Task: estimate the r²SCAN+rVV10//rev-vdW-DF2 result for NH$_{2}$ dissociation to NH + H on Ru(0001) with 9.8 preadsorbed NH per nm² (surface cell area 1.02 nm²) (remark: the same calculation in rev-vdW-DF2 missed its lab check on clean surfaces' barriers; the layer rearranges into a higher form than its reference, and a lower one may exist; the barrier may be too high, as the path starts above the reactants' lowest state).
Answer: transition-state energy relative to the adsorbed reactant 1.15 eV